Computed values

Within rev-vdW-DF2, a bilayer of MoSiGeN4 (N-Si-N-Mo-N-Ge-N from the bottom) in AbBcBbA AbBcBbA stacking (sites lettered from the bottom, anions in capitals) (remark: not checked against measurements) is found to have an energy referenced to the AbBcBbA BcCaCcB stacking configuration of 57.32 meV per unit cell, an interlayer separation measured between the facing planes of atoms of 3.459 Å and an out-of-plane potential difference (top minus bottom, in vacuum) of -1043.9 mV.